compound; case; theory; remark; result
polar o-phase (Pca21) HfO2 (110) film with 8 layers of metal ions and vacuum on both sides; polar axis along c, 1 O per surface replaced by 2 F each, per 36 Å² cell; one-shot HSE06 on r²SCAN+rVV10 orbitals and geometries; "not checked against measurements; the k-mesh can miss a band edge"; E_ea relative to the bulk conduction-band edge (mean of both sides) 2.88 eV
a free-standing (010) film of 6 cation layers cut from monoclinic (P21/c) ZrO2; with 2 HCl taken up on each face per 27 Å² cell; r²SCAN+rVV10; "not checked against measurements; sensitive to the arrangement of H; the k-mesh can miss a band edge"; E_ea relative to the bulk conduction-band edge (mean of both sides) 4.38 eV
polar o-phase (Pca21) Hf0.5Zr0.5O2 (100) film with 6 layers of metal ions and vacuum on both sides; polar axis: c, cation order: alternating Hf/Zr planes, cell: 2×1, adsorbates: none; HSE06 on r²SCAN+rVV10 geometries; "not checked against measurements; the k-mesh can miss a band edge"; "E_ea relative to the bulk conduction-band edge (positively polarised face) 2.91 eV; E_vac − E_CBM(bulk) at the negative polar face 3.68 eV"